| crystal | system | method | d(Zn–Zn) [angstrom] | shortest Zn–F distance [angstrom] |
|---|---|---|---|---|
| gaseous [(ZnF2)2]⁻ | doublet, rearranged, anion of: zinc difluoride dimer | ωB97X-D3(BJ) | 2.623 | 1.823 |
| gaseous [ZnF2]2 | name: zinc difluoride dimer | ωB97X-D3(BJ) | 2.934 | 1.759 |